DFT results

gas-phase dissociative electron attachment e⁻ + FeMe2 → FeMe + CH3⁻; B2GP-PLYP-D3(BJ)//ωB97X-D3(BJ) (remark: not checked against measurements; spin-contaminated); 0 K thermochemical threshold energy 2.83 eV
low-density a-InGaZnO$_4$ model with ρ = 5.24 g·cm⁻³, O atom (neighbours Ga at 1.80 Å (which has 4 O), Zn at 1.91 Å (2 O), In at 2.12 Å (5 O); 3.22 Å from the defect) at an O vacancy (charge 0; the missing O was bonded to 2 In, 1 Ga and 1 Zn; nearest metals Ga at 1.6 Å, Zn at 1.7 Å, In at 2.5 Å, In at 3.2 Å and Ga at 3.8 Å); LAK ΔSCF on r²SCAN geometries (remark: not checked against measurements; a learned potential made the glass); ΔE$_B$(O 1s) with respect to the pristine-film O average -0.81 eV
isolated system of one neutral fluorine atom and one neutral titanium atom, lowest electronic state found, relative to the separate atoms; scalar-relativistic ωB97M-V (remark: not checked against measurements); interaction energy ΔE$_{int}$ at 0.9 Å 46.76 eV; interaction energy ΔE$_{int}$ at 1 Å 27.44 eV; interaction energy ΔE$_{int}$ at 1.1 Å 14.80 eV; interaction energy ΔE$_{int}$ at 1.2 Å 6.402 eV; interaction energy ΔE$_{int}$ at 1.3 Å 0.990 eV; interaction energy ΔE$_{int}$ at 1.4 Å -2.315 eV
zinc and zirconium co-doped AlN, rocksalt phase, at 4.17% and 4.17% of the cation sites, respectively, stress-free, one quasi-random Al44Zn2Zr2N48 cell; HSE06 on r²SCAN+rVV10 geometries (remark: the same calculation in r2SCAN+rVV10 missed its lab check); ΔE relative to wurtzite 305.3 meV per formula unit
dissociative electron attachment to gas-phase Al(NH$_2$) giving NH$_2$⁻ and Al; ωB97M-V//ωB97X-D3(BJ) (remark: not checked against measurements); 0 K thermochemical threshold energy 3.77 eV
non-crystalline In–Ga–Zn oxide with [In]:[Ga]:[Zn] = 3:2:1, metal atom (of those within 4 Å) whose 1s level changes most at an O vacancy (charge +2); r²SCAN ΔSCF (remark: not checked against measurements; a learned potential made the glass); site-to-site variation (1σ) in the In 3d core-level shift across the 4 sites where the atom in question is In 0.21 eV
amorphous WO$_3$, OH coverage 4.1 nm⁻² (native WOx model), reaction O-H* + Ru(acac)3 → O-Ru(acac)2* + Hacac (Ru(acac)3 = tris(acetylacetonato)ruthenium), 1.46 nm² cell, gas at 10 Pa; transition-state theory on optB88-vdW//r²SCAN+rVV10 (remark: r2SCAN+rVV10 missed its lab check on sticking probabilities; a higher saddle may lie on the way; an unconfirmed saddle; one patch of a glass that a learned potential made); log10 of the net rate per site in s⁻¹ at 150 °C, ignoring competing reactions 2.3; log10 of the net rate per site in s⁻¹ at 250 °C, ignoring competing reactions 3.7; log10 of the net rate per site in s⁻¹ at 350 °C, ignoring competing reactions 3.1; log10 of the net rate per site in s⁻¹ at 450 °C, ignoring competing reactions 2.2
bare tungsten(110), reaction [S]* + Mo(NMe2)4 → NMe2* + [S]Mo(NMe2)3* (Mo(NMe2)4 = tetrakis(dimethylamido)molybdenum) at a full inhibitor layer of butanethiol (bound by BuSH → C4H9* + S* + ½ H2; 2.7 per nm²), less one molecule per cell,, 1.48 nm² cell; rev-vdW-DF2//r²SCAN+rVV10 (remark: not checked against measurements; from a constrained structure, not a true saddle; the top may be a constrained point on the way into the layer); E$_{TS}$ − E(separated reactants) -0.01 eV
gaseous AsO2I, name: iododioxoarsenic; ωB97X-D3(BJ); zero-point vibrational energy (ZPVE) 0.190 eV
non-crystalline In–Ga–Zn oxide with [In]:[Ga]:[Zn] = 3:1:2, O atom (neighbours In at 2.08 Å (which has 5 O), In at 2.11 Å (4 O), In at 2.15 Å (5 O); 2.4 Å from the defect) at an O vacancy (charge 0; the missing O was bonded to 4 In; nearest metals In at 1.7 Å, In at 2.1 Å, In at 2.2 Å, In at 2.4 Å and Ga at 3.4 Å); r2SCAN (remark: such values missed their lab check; a learned potential made the glass; includes a lasting rearrangement of the glass); ¹⁷O C_Q 4.29 MHz; quadrupolar asymmetry parameter η$_Q$ 0.11
NH$_2$/NH-terminated amorphous Si$_3$N$_4$ (4.3 NH$_2$/nm², 4.3 NH/nm²), reaction N-H* + HfCl4 → N-HfCl3* + HCl at a full inhibitor layer of acetylacetone (enol) (bound by Hacac + NH2* → C5H7O2* + NH3; 3.4 per nm²), 1.16 nm² cell; ωB97M-V//r²SCAN+rVV10 (remark: not checked against measurements; its edge-sharing tetrahedra may be unusually reactive; one patch of a glass that a learned potential made; the slab has a lower form); E(separated products) − E(separated reactants) 0.99 eV
amorphous In-Ga-Zn oxide (In:Ga:Zn = 1:4:1), Ga atom (bonded to 4 O at 1.86 to 1.90 Å) (the higher in coupling of 2 such), defect-free, quenched sample 1; r2SCAN (remark: such values missed their lab check; a learned potential made the glass); ⁷¹Ga C_Q 21.6 MHz; quadrupolar asymmetry parameter η$_Q$ 0.53
clean Si(001)-2×1, strained by −1.5% in its plane, reaction P (second layer) + Si (top layer) → P (top layer) + Si (second layer) (direct exchange between the top two layers; the two bonded atoms swap places directly, with no adatom or vacancy to help), 2.29 nm² cell; rev-vdW-DF2//r²SCAN+rVV10 (remark: not checked against measurements; a higher saddle may lie on the way; its electronic state is in doubt); reaction barrier 1.22 eV; activation energy for the back reaction 1.79 eV; energetic span of the reaction path (largest rise from any state to a later one) 1.24 eV
reaction Cu(P(CH3)3)(Cp)* → Cu(P(CH3)3)* + (Cp)* on Al-terminated θ-CuAl2(001); optB88-vdW//rev-vdW-DF2 (remark: this method puts whole depositions too far uphill); ΔE$_{rxn}$ (species adsorbed separately) -0.81 eV
In-Zn-O in the amorphous phase (In:Zn at. ratio 1:3), O atom (bonded to 1 In and 3 Zn; to 1 In and 4 Zn without the defect; 3.70 Å from the defect) at an O vacancy (charge +2; the missing O was bonded to 2 In and 2 Zn; nearest metals In at 2.2 Å, Zn at 2.5 Å, Zn at 2.5 Å, In at 2.7 Å and In at 3.2 Å); LAK on r²SCAN geometries (remark: such values missed their lab check; a learned potential made the glass); ¹⁷O C_Q -1.62 MHz
3C-SiC in F-43m, Zr on Si's site, neutral, 1e20 defects/cm³; HSE06 (partly with r²SCAN force constants) + T-matrix and Boltzmann transport (remark: the same calculation in r2SCAN missed its lab check; from a small supercell, whose images affect the defect strongly); mean rate of pure mass-difference scattering of phonons by defects at 2 THz 0.40 ns⁻¹; mean rate of pure mass-difference scattering of phonons by defects at 3 THz 2.8 ns⁻¹; mean rate of pure mass-difference scattering of phonons by defects at 4 THz 15 ns⁻¹; mean rate of pure mass-difference scattering of phonons by defects at 6 THz 280 ns⁻¹; mean rate of pure mass-difference scattering of phonons by defects at 8 THz 100 ns⁻¹; mean rate of pure mass-difference scattering of phonons by defects at 12 THz 55 ns⁻¹